4H-Ag [P63/mmc] by SCC-DFTB (tight binding) (remark: without LO-TO splitting) -> highest zone-center phonon 106 cm⁻¹